amorphous InGaZnO4 of low density (5.24 g/cm³), O atom (neighbours Zn at 1.90 Å (which has 4 O), In at 2.02 Å (4 O), In at 2.18 Å (6 O); 2.43 Å from the defect) at interstitial H (charge 0; as H on metal; nearest metals Zn at 1.8 Å, In at 2.4 Å, Zn at 2.6 Å, In at 2.7 Å and Zn at 2.8 Å) by r2SCAN (remark: a learned potential made the glass; the structure isn't a minimum in HSE06; this form is never the stable one in HSE06) -> net s spin on the atom (in its PAW sphere) 0.003 electrons, net p spin on the atom (in its PAW sphere) 0.150 electrons
a-Si3N4 surface at coverages of 4.3 nm⁻² for F and 4.3 nm⁻² for NH, (dimethylamino)trimethylsilane adsorbed, 1.16 nm² cell by r2SCAN+rVV10 (remark: not checked against measurements; one patch of a glass that a learned potential made; the slab has a lower form) -> molecular adsorption energy (negative if bound) -0.76 eV
chlorinated m-HfO2(-111) with 9.2 Cl/nm², reaction Hf* + 4 Cl* + CH3OH(g) → Hf vacancy + HfCl3(OCH3)(g) + HCl(g) at a top Hf atom (originally bonded to 4 O and 3 Cl), 1.31 nm² cell by ωB97M-V//r2SCAN+rVV10 (remark: r2SCAN+rVV10 missed its lab check on which materials etch; includes the strain of a crowded layer; may include a rearrangement of the surface) -> overall reaction energy per atom removed 1.79 eV
β-Ga2O3 in C2/m, pair made of a Ga monovacancy and a Ge atom occupying a Ga lattice site, charge 0, spin 1, on the Ga site with 4 O at a mean 1.84 Å and the Ga site with 4 O at a mean 1.84 Å, about C2h symmetry, nucleus: Ga with 6 O at 1.92 to 2.11 Å, 3.47 Å from the atom with the most spin, mean of 2 alike by HSE06 (remark: the isotropic part lacks core polarization) -> isotropic ⁶⁹Ga hyperfine coupling a -0.98 MHz, axial ⁶⁹Ga hyperfine coupling b (A∥ = a + 2b) 0.21 MHz